DFT results

Calculations on CrNiSi (space group Pnma, No. 62) (spin spiral, turn angle 90°) with LDA yield a magnetization M of 0.00 μ_B/atom. With OFR2, we obtain for BaLaMn₂S₅ (space group P4/mmm, No. 123) ((001) in-plane biaxial strain of -1.5%) a magnetization M of 0.97 μ_B/atom. Calculations on C₆H₁₆CoN₁₀O₈ (space group P-1, No. 2) ((001) in-plane biaxial strain of +3.6%) with optPBE-vdW yield a magnetization M of 0.07 μ_B/atom. Calculations on ZrV₄Se₁₀ (space group P-3m1, No. 164) with rVV10 yield a magnetization M of 0.28 μ_B/atom. Calculations on NiVO4 (space group Imma) (+2.4% biaxial strain in the (001) plane, other dimensions held) with GAM yield a magnetization M of 0.25 μ_B/atom. Calculations on NiC₂N₂SeS (space group Cm, No. 8) (parallel spins) with LDA yield a magnetization M of 0.29 μ_B/atom. Calculations on AlCo₂ (space group Fd-3m, No. 227) with WC yield a magnetization M of 0.84 μ_B/atom. With PBEsol, we obtain for Ca₃Fe₂O₆ (space group R-3c, No. 167) a magnetization M of 0.55 μ_B/atom.